Calculated properties

Task: estimate the r²SCAN result for Pt3PdGeSi3 in Pm (remark: doubtful: it includes the strain energy of another functional's geometry).
Answer: E_mix (ref. Pt4GeSi3 and Pd4GeSi3, both Pm) -3.818 meV/atom